DFT results

hydroxylated monoclinic HfO2(-111), with 2.3 terminal OH and 2.3 bridging OH per nm², surface Hf atom (bonded to 6 O, and to Cl of the adsorbate; 1.6 Å below the adsorbate-free surface's top heavy atom; one of 2 alike) beside the adsorbed product of the step O-H* + TaCl5 → O-TaCl4* + HCl, coverage 0.76 per nm²
functional: r2SCAN+rVV10
remark: the product may have lower forms
minimum bond distance r_min(Hf–O): 1.98 Å
Hf-O bond length (max): 2.43 Å
d(Hf–Cl_ads): 2.59 Å